HSEsol gives a sheet of InSiS3 a mean electron effective mass of 0.27 electron masses.
DFT (PBEsol) gives ordered Ba₀.₅Sr₀.₅CdCr₂O₈ in #115 (remark: doubtful: two programs disagree under PBEsol) a mean electron effective mass of 1.87 electron masses.